With PBE0-D3(BJ), we obtain for the gas-phase reaction InF3 + H2S → InF2(SH) + HF (remark: not checked against measurements; the saddle lies below the separated products; the reactants first form a complex; the barrier from the reactants' complex may be much higher) an activation enthalpy at 298 K (one step, from separated reactants) of -65.6 kJ/mol and an activation entropy at 298 K and 1 bar (one step, from separated reactants) of -142 J/(mol K).
Calculations on LuRh3B2 [P6/mmm, #191] ((11-20)-oriented single crystal, current in the (11-20) plane at 90° to [0001], completely diffuse boundary scattering at the surfaces) with r2SCAN + a Boltzmann size-effect model (remark: not checked against measurements; its bulk resistivity comes from a calculation that missed its lab check) yield a thin-film resistivity at 295 K (5 nm thick) of 123 μΩ cm, a thin-film resistivity at 295 K (10 nm thick) of 105 μΩ cm and a thin-film resistivity at 295 K (20 nm thick) of 96.4 μΩ cm.
With HSE06 ΔSCF on r2SCAN geometries, we obtain for an O atom (neighbours Ga at 1.94 Å (which has 4 O), Zn at 2.00 Å (4 O), In at 2.17 Å (5 O), In at 2.25 Å (5 O); 1.8 Å from the defect) at an O vacancy (charge +2; the missing O was bonded to 2 In and 1 Ga; nearest metals Ga at 1.7 Å, In at 2.5 Å, In at 2.7 Å, Zn at 3.1 Å and In at 3.4 Å) in a-InGaZnO4 at a low density of 4.75 g/cm³ (remark: not checked against measurements; a learned potential made the glass; without the cell's charged background, about 0.2 eV higher per unit of positive charge) a core-level O 1s binding-energy shift (relative to its element's mean in the defect-free film) of 0.72 eV.
Calculations on an O atom (neighbours Ga at 1.89 Å (which has 4 O), Ga at 1.90 Å (5 O), In at 2.18 Å (6 O)) in amorphous In-Ga-Zn oxide (In:Ga:Zn = 1:4:1) (defect-free, quenched sample 1) with HSE06 ΔSCF on r2SCAN geometries (remark: not checked against measurements; a learned potential made the glass) yield a core-level O 1s binding-energy shift (relative to its element's mean in the defect-free film) of 0.05 eV.
Calculations on a pair of neutral Cl and Cd atoms in vacuum (different orbitals for different spins, lowest state found) with scalar-relativistic r2SCAN yield a net number of unpaired spins (0.7 Å apart) of 1, a net number of unpaired spins (0.8 Å apart) of 1, a net number of unpaired spins (0.9 Å apart) of 1, a net number of unpaired spins (1 Å apart) of 1, a net number of unpaired spins (1.1 Å apart) of 1 and a net number of unpaired spins (1.2 Å apart) of 1.
With optB88-vdW//r2SCAN+rVV10, we obtain for the reaction [C6H5N3]* + Mo(CO)6 → [C6H5N3]Mo(CO)5* + CO at a full inhibitor layer of benzotriazole (bound by benzotriazole → C6H5N3*; 2.0 per nm²) on bare W(110) (1.48 nm² cell) (remark: not checked against measurements) a transition-state energy (relative to the separated reactants) of 0.59 eV, an activation barrier (from the adsorbed state) of 1.24 eV, a reaction energy (from the separated reactants to the adsorbed products) of -2.09 eV and a reaction energy (from the separated reactants to the separated products) of -0.12 eV.
Calculations on the reaction Sc(CH3)2* + F* + Al(CH3)3(g) → Sc(CH3)3* + AlF(CH3)2(g) at a top Sc atom (originally bonded to 5 F) on 5-coordinated surface site of ScF3 (100) (cell area 1.62 nm²) with r2SCAN+rVV10 (remark: not checked against measurements) yield a reaction energy of the ligand's uptake of 0.64 eV.
With HISS, we obtain for an O vacancy defect near the interface of an amorphous Al2O3 film with a β-Ga2O3(-201) substrate (1.1 Å into the amorphous Al2O3 from interface 1, total charge 0, reaction: the O vacancy + H2 → 2 H on its cations) (remark: one path at one site in one model; not checked against measurements) a forward barrier of 0.42 eV, a reverse barrier of 2.81 eV and a reaction energy (final less initial state) of -2.39 eV.
With rev-vdW-DF2, we obtain for one Sr atom on free-standing monolayer 1H-TaS2 with one Ta vacancy (where it lands, in a periodic sheet of 47 atoms) a work function (on the atom's side) of 4.41 eV.
Calculations on the gas-phase ion-pair formation e⁻ + IrH(CO)4 → IrH(CO)3⁻ + CO⁺ + e⁻ with PBE0-D3(BJ)//ωB97X-D3(BJ) (remark: not checked against measurements) yield a thermochemical threshold energy at 0 K of 13.80 eV.
With HSE06-D3(BJ)//r2SCAN+rVV10, we obtain for the reaction Zr* + 4 F* + 3 Hhfac(g) → Zr vacancy + ZrF(hfac)3(g) + 3 HF(g) at a top Zr atom (originally bonded to 6 F) on (-111) crystal plane of beta-phase ZrF4, as a surface (cell area 1.80 nm²) (remark: r2SCAN+rVV10 missed its lab check on which materials etch) an overall reaction energy per atom removed of 2.04 eV.
With LAK, we obtain for D022 NbPd3 [I4/mmm, #139] (remark: not checked against measurements) a product ρλ of resistivity and mean free path (constant mean free path, along a) of 11.3 ×10⁻¹⁶ Ω m², a product ρλ of resistivity and mean free path (constant mean free path, along c) of 20.6 ×10⁻¹⁶ Ω m² and a product ρλ of resistivity and mean free path (constant mean free path, averaged over directions) of 13.3 ×10⁻¹⁶ Ω m².
With GGA-PBEsol, we obtain for antipolar orthorhombic (Pbca) ZrO2 with Ge on 6.25% of the cation sites and uncompensated vacancies on 1.56% of the O sites (stress-free, one quasi-random Zr30Ge2O63 cell) (remark: not checked against measurements) an energy relative to the polar Pca21 phase of -4.0 meV per formula unit.
With CCSD(T)//ωB97X-D3(BJ), we obtain for dissociative electron ionisation of an isolated Rh(O)H molecule giving neutral RhH, O⁺ and 2 outgoing electrons (remark: not checked against measurements; some of this molecule's thresholds have a large triples correction) a thermochemical threshold energy at 0 K of 17.33 eV.
With ωB97X-D3(BJ), we obtain for the gas-phase reaction CoCp(CO) + Si(NH2)4 → CoH(NHSi(NH2)3)Cp(CO) (second reactant: a molecular model of an amino group; surface modeled: silicon nitride) a Hirshfeld charge on the Co in the product of 0.10 e.
With r2SCAN-D4//ωB97X-D3(BJ), we obtain for electron-impact dissociative attachment of ZnHCl gas forming ZnCl and H⁻ (remark: not checked against measurements) a thermochemical threshold energy at 0 K of 2.66 eV.